Calculated properties

compound, space group, functional, result
trigonal BaGaO(BO3), P3, hybrid DFT (HSE06), calculated E_g (direct) 5.59 eV
monoclinic Sc2ZrS4, C2/m, DFT (r2SCAN), spectrally averaged (700–1350 nm) volume-normalised absorption of a small nanosphere in water 22.6 μm² per μm³; spectrally averaged (400–700 nm) volume-normalised absorption of a small nanosphere in water 12.9 μm² per μm³
orthorhombic Pd3In, Pmma, DFT (PBEsol), room-temperature resistivity 7.0 μΩ·cm
rhombohedral Ca6SiN2Se, R32, hybrid DFT (HSE06), net magnetic moment μ 0.00 μB per atom